HISS run on chlorine incorporated in place of oxygen in a low-density amorphous InGaZnO4 network (mass density 5.53 g/cm³), O position with first-shell Ga at 1.81, 1.90 Å and In at 2.14 Å in the undefected host, E_F at the CB minimum, (1/2)Cl2 and (1/2)O2 as energy references (remark: a learned potential made the glass; not checked against measurements; one site in one model; the ion has left its site, so it's more like an interstitial near a neutral vacancy) finished: charged-state formation energy (q = -1) = 2.24 eV
DFT (r2SCAN) run on O-vacancy defect near the interface between Si2N2O and Si(001), 1.8 Å from interface 2 on the amorphous Si2N2O side, bonded to 2 Si atoms, E_F at the valence-band top of Si, relative to molecular O2 (remark: one site in one model; not checked against measurements) finished: ΔH_f (q = +2) = 5.74 eV, ΔH_f (q = 0) = 5.73 eV
HISS run on N on O's site in amorphous In-Ga-Zn oxide (In:Ga:Zn = 1:3:2), at an O site originally bonded to Ga at 1.85 Å, In at 2.09 Å, In at 2.09 Å, Fermi level at the conduction band minimum, against ½N2 and ½O2 (remark: a learned potential made the glass; not checked against measurements, and a related check on crystals missed; a single hole may be bound too weakly; one site in one model) finished: charged-state formation energy (q = 0) = 4.81 eV
rev-vdW-DF2 run on MoI adsorbed on Si-terminated Mo3Si(110) (remark: this method missed its lab check) finished: formation energy relative to Mo(s), HI(g) and H2(g) = -0.97 eV
optB88-vdW//rev-vdW-DF2 run on SiHCl adsorbate on Si-terminated RhSi(011) with the MnP structure (lattice axes b < a < c) (remark: the same calculation in rev-vdW-DF2 missed its lab check) finished: ΔE_f (vs. SiH4(g), HCl(g), H2(g)) = -1.90 eV
HISS run on O-vacancy defect near the interface between HfO2 and Si(001), 5.3 Å into the amorphous HfO2 from interface 1, the upper (001) face of Si against HfO2, at a site bonded to 3 Hf, Fermi level at the VBM of Si, against O2 molecules (remark: one site in one model; the defect moves or rebonds away from this site; not converged with the cell's size; a lower structure may be missing; not checked against measurements) finished: ΔH_f (q = +2) = 2.08 eV
hybrid DFT (HSE06) run on one N atom replacing one O atom in amorphous In-Zn oxide (In:Zn atomic ratio 1:3), site: O, original neighbors: In 2.08 Å, In 2.11 Å, Zn 2.15 Å, In 2.35 Å, Fermi level: CBM, reference states: ½N2 and ½O2 (remark: a learned potential made the glass; not checked against measurements, and a related check on crystals missed; a single hole may be bound too weakly; one site in one model) finished: charged-state formation energy (q = 0) = 4.36 eV
r2SCAN+rVV10//rev-vdW-DF2 run on Ni(CH3N(CH2)CH2CH2N(CH3)CH3)Cl2 adsorbed on Al/Ni-terminated NiAl(110) (remark: the same calculation in rev-vdW-DF2 missed its lab check; some starts fell apart, so it may be short-lived) finished: energy of formation from Ni(s), CH4(g), NH3(g), HCl(g) and H2(g) = 3.99 eV
optB88-vdW//rev-vdW-DF2 run on CH3CH2O adsorbed on the (0001) face of ruthenium already covered with 1.9 cyclopentadienyl ligands per square nanometer, in-plane cell area 1.59 nm² (remark: the same calculation in rev-vdW-DF2 missed its lab check on clean surfaces) finished: ΔE_f (vs. CH4(g), H2O(g), H2(g)) = 0.78 eV
r2SCAN+rVV10//rev-vdW-DF2 run on BI2 on B/Mo(110) at an B precoverage of 23.2 atoms/nm², in-plane cell area 1.12 nm² (remark: the same calculation in rev-vdW-DF2 missed its lab check on clean surfaces) finished: ΔE_f (vs. HI(g), BH3(g), H2(g)) = -2.84 eV
RPBE//rev-vdW-DF2 run on Sc(CH3C(CH2)CH3)Cp2 adsorbed on Al/Sc-terminated Al3Sc(111) (remark: the same calculation in rev-vdW-DF2 missed its lab check; some starts fell apart, so it may be short-lived) finished: formation energy relative to Sc(s), CH4(g) and H2(g) = 14.88 eV
optB88-vdW//rev-vdW-DF2 run on AlH3Cl adsorbed on W(110) (remark: the same calculation in rev-vdW-DF2 missed its lab check) finished: formation energy relative to Al(s), HCl(g) and H2(g) = -4.15 eV
DD-PBE0 run on an interstitial O2 molecule in amorphous In-Ga-Zn oxide (In:Ga:Zn = 10:1:1), at a site beside a void where it rests at charge 0 as a triplet O2 molecule, with O bonded to In at 2.54 Å, and O bonded to Zn at 2.39 Å, Fermi level at the conduction band minimum, against O2 gas (remark: a learned potential made the glass; not checked against measurements, and a related check on crystals missed; without dispersion; one site in one model) finished: charged-state formation energy (q = 0) = 1.39 eV, charged-state formation energy (q = -1) = 0.36 eV, charged-state formation energy (q = -2) = -0.09 eV
hybrid DFT (HSE06) run on O_i in a-In-Ga-O (In:Ga = 1:1), at a site where it rests at charge 0 as a peroxide ion, with O bonded to In at 2.17 Å, In at 2.19 Å, and O bonded to Ga at 1.96 Å, Ga at 2.20 Å, In at 2.29 Å, Fermi level at the conduction band minimum, against ½O2 (remark: a learned potential made the glass; not checked against measurements, and a related check on crystals missed; one site in one model) finished: charged-state formation energy (q = 0) = 1.09 eV, charged-state formation energy (q = -2) = -0.88 eV
DFT (r2SCAN) run on fluorine incorporated in place of oxygen in the amorphous In2O3 network, n-type limit (E_F at the CBM), ½F2 and ½O2 reservoirs, O site with pre-defect bonds to In of 2.13, 2.14, 2.31 and 2.34 Å (remark: a learned potential made the glass; not checked against measurements; one site in one model) finished: charged-state formation energy (q = +1) = -1.39 eV
rev-vdW-DF2 run on SiF2CH3 adsorbed on Si-terminated tetragonal MoSi2(112) (remark: this method missed its lab check) finished: energy of formation from CH4(g), SiH4(g), HF(g) and H2(g) = -3.19 eV
hybrid DFT (HSE06) run on Cl interstitial in 1:2:1 (In:Ga:Zn) amorphous In-Ga-Zn oxide, mean over sites, E_F = E_c, versus ½Cl2 (remark: a learned potential made the glass; not checked against measurements) finished: charged-state formation energy (q = -1) = -0.90 eV
DFT (r2SCAN) run on O-vacancy defect near the interface of an amorphous HfO2 film on amorphous InGaZn4O7, at a depth of 4.3 Å in amorphous HfO2 from interface 2, 4-fold coordinated by Hf, E_F = E_VBM of a-InGaZn4O7, relative to molecular O2 (remark: one site in one model; not converged with the cell's size; a lower structure may be missing; not checked against measurements) finished: ΔH_f (q = +2) = -0.22 eV
DD-PBE0 run on F_i in a-In-Zn-O (In:Zn = 2:1), fluoride site at q = -1, bond lengths F–Zn 2.05 and 2.34 Å, F–In 2.25 Å, E_F at the CBM, referenced to ½F2 (remark: a learned potential made the glass; not checked against measurements; one site in one model) finished: charged-state formation energy (q = -1) = -3.15 eV
RPBE//rev-vdW-DF2 run on Si-terminated HfSi(210) (lattice constants b < c < a) with adsorbed CNH2 (remark: the same calculation in rev-vdW-DF2 missed its lab check) finished: ΔE_f (vs. CH4(g), NH3(g), H2(g)) = 1.98 eV
r2SCAN+rVV10//rev-vdW-DF2 run on CH3CH2CH2(ads) on the mixed Sc–Si termination of ScSi(010) (unit cell edges c < a < b) (remark: the same calculation in rev-vdW-DF2 missed its lab check; the program warned about an electronic state) finished: formation energy relative to CH4(g) and H2(g) = 1.35 eV
optB88-vdW//rev-vdW-DF2 run on atomic Rh adsorbed on Rh(111) precovered with 7.9 CO per nm², in-plane cell area 1.01 nm² (remark: the same calculation in rev-vdW-DF2 missed its lab check on clean surfaces) finished: E_form relative to bulk Rh = 1.42 eV, ΔE_ads relative to the clean surface (positive = weaker adsorption) = -0.05 eV
hybrid DFT (HSE06) run on interstitial hydrogen near the interface of a HfO2/SiO2 stack on Si0.5Ge0.5(001) strained to the Si lattice, 3.0 Å into the amorphous SiO2 from interface 2, the first interface of SiO2 with HfO2, bonded to 1 O at charge +1, bonded to 1 Si at charge -1, Fermi level at the VBM of Si0.5Ge0.5, against H2 molecules (remark: one site in one model; a lower state of another sort isn't counted; not checked against measurements) finished: ΔH_f (q = +1) = 1.48 eV
optB88-vdW//rev-vdW-DF2 run on CH2C(O)CHC(CH2)O adsorbed on Ni(111) (remark: the same calculation in rev-vdW-DF2 missed its lab check) finished: ΔE_f (vs. CH4(g), H2O(g), H2(g)) = 5.16 eV